crystal, system, method, remark, stable charge with the Fermi level at the VBM of Ge [e], stable charge with the Fermi level at the CBM of Ge [e]
near-interfacial V_Ge center in a HfO2-on-Ge(001) stack, "3.2 Å into the Ge from interface 1, the upper (001) face of Ge against HfO2, at a site bonded to 4 Ge", HISS, one site in one model; shallow levels aren't counted; includes a wider rearrangement of the stack, 4, 1
near-interface O vacancy with incorporated N in the Al2O3/Ge(001) stack, "0.4 Å into the amorphous Al2O3 from interface 1, the upper (001) face of Ge against Al2O3", r2SCAN meta-GGA, one site in one model; shallow levels aren't counted, 0.00, -1
a regular Ge-Ge bond with added H near the interface of GeO2 on Ge(001), 1.1 Å into the Ge from interface 1, r2SCAN meta-GGA, one site in one model; shallow levels aren't counted; the passivant doesn't stay bonded at the defect; the defect moves or rebonds away from this site; includes a wider rearrangement of the stack, 1, -1